DFT results

orthorhombic RuCu2Al6 (space group No. 65), Pb incorporated on the Al sublattice (next to 2 Cu and 2 Ru), dopant: Pb, 4.17%
functional: PBEsol
unit-cell parameter a: 5.808 angstrom
lattice parameter b: 17.50 angstrom
c-axis lattice parameter: 5.823 angstrom
mean distance between the dopant and its 4 nearest neighbours: 2.634 angstrom
ΔV/V (per-atom volumes): 1.768 %

orthorhombic MgZn2O3 (space group No. 36), N incorporated on the O sublattice (next to 2 Mg and 2 Zn), dopant: N, 5.56%
functional: PBEsol
unit-cell parameter a: 9.787 angstrom
lattice parameter b: 5.644 angstrom
c-axis lattice parameter: 5.171 angstrom
mean distance between the dopant and its 4 nearest neighbours: 1.989 angstrom
ΔV/V (per-atom volumes): 0.373 %

trigonal Cd8SSe4Te3 (space group No. 156), Au incorporated on the Cd sublattice (site 7 of 8), dopant: Au, 12.5%
functional: PBE
unit-cell parameter a: 4.431 angstrom
c-axis lattice parameter: 29.24 angstrom
mean distance between the dopant and its 4 nearest neighbours: 2.674 angstrom
ΔV/V (per-atom volumes): -1.874 %

CuPt-ordered InAlP2, Pb incorporated on the In sublattice, 1 in every 7 substituted
functional: PBE
unit-cell parameter a: 4.055 angstrom
c-axis lattice parameter: 20.08 angstrom
mean distance between the dopant and its 4 nearest neighbours: 2.691 angstrom
ΔV/V (per-atom volumes): 1.528 %

trigonal TiSn3S4Se4 (space group No. 156), Al incorporated on the Sn sublattice (next to 6 Se), 1 in every 9 substituted
functional: PBE+D3(BJ)
unit-cell parameter a: 3.656 angstrom
c-axis lattice parameter: 23.36 angstrom
mean distance between the dopant and its 6 nearest neighbours: 2.560 angstrom
ΔV/V (per-atom volumes): -2.333 %

orthorhombic MoFe2B4 (space group No. 71), Re incorporated on the Mo sublattice, 1 in every 5 substituted
functional: PBEsol
unit-cell parameter a: 2.957 angstrom
lattice parameter b: 3.058 angstrom
c-axis lattice parameter: 12.49 angstrom
mean distance between the dopant and its 12 nearest neighbours: 2.368 angstrom
ΔV/V (per-atom volumes): -0.209 %

trigonal WMoTe4 (space group No. 164)
functional: rev-vdW-DF2
unit-cell parameter a: 3.535 angstrom
c-axis lattice parameter: 28.18 angstrom

trigonal ScCu2InO4 (space group No. 164)
functional: LDA
unit-cell parameter a: 3.222 angstrom
c-axis lattice parameter: 11.34 angstrom
ρ: 5.715 g/cm³
mean nearest-neighbour distance: 1.880 angstrom
closest atom–atom distance: 1.791 angstrom

Si6C5Ge (space group Pmm2)
functional: r²SCAN
unit-cell parameter a: 3.137 angstrom
lattice parameter b: 9.814 angstrom
c-axis lattice parameter: 4.536 angstrom

monoclinic Sc3AlN4 (space group No. 12)
functional: PBEsol
unit-cell parameter a: 10.24 angstrom
lattice parameter b: 3.093 angstrom
c-axis lattice parameter: 5.374 angstrom
ρ: 4.313 g/cm³
mean nearest-neighbour distance: 2.157 angstrom
interaxial angle β in the conventional cell: 99.55 degrees

trigonal NbMoCN (space group No. 156)
functional: PBE
unit-cell parameter a: 2.966 angstrom
c-axis lattice parameter: 5.523 angstrom

trigonal TaSiC2 (space group No. 156)
functional: LDA
unit-cell parameter a: 3.183 angstrom
c-axis lattice parameter: 16.39 angstrom